Li3Mg5PbBi3 (R3m) by r2SCAN shifted to the HSE06 gap with spin–orbit coupling => long-wavelength refractive index 3.74, clamped-ion dielectric permittivity ε(∞) 14.0, real refractive index (589 nm) 3.91, Δn(λ → ∞) 0.212, 589 nm birefringence 0.012, photon energy at which the direct absorption coefficient reaches 1 μm⁻¹ 0.65 eV
Cs2AgLaI6 (P-3m1) by r2SCAN+rVV10 => I quadrupolar coupling magnitude 159 MHz, highest pure quadrupole resonance frequency of iodine 42.9 MHz
PtTi2P2 (P6_3/mmc, No. 194) by r2SCAN meta-GGA => Fermi-level density of states g(E_F) in the presence of SOC 0.37 per eV per atom, SOC-corrected cohesive energy 5.23 eV per atom
Ti12Bi13La3O48 (P1, No. 1) by r2SCAN with spin–orbit coupling => r2SCAN gap with SOC 2.69 eV
Nb2C (Pnnm) by r2SCAN meta-GGA => Bader partial charge averaged over Nb sites 0.98 e, Bader partial charge averaged over C sites -1.95 e
Zn4PtSc (P6/mmm, No. 191) by r2SCAN meta-GGA => average interband dielectric loss factor ε″ over the 800–2500 nm band 43
In2Pt9W (P4/mmm, No. 123) by r2SCAN meta-GGA => V_zz(In) 1.55 ×10²¹ V/m², asymmetry parameter η of the In EFG tensor 0.00, In quadrupolar coupling magnitude 28.9 MHz, highest pure quadrupole resonance frequency of indium 4.82 MHz
L12 Pd3Fe by r2SCAN meta-GGA => Fe 3d PDOS at E_F (states/eV/Fe atom) 0.33, Pd 4d PDOS at E_F (states/eV/Pd atom) 0.39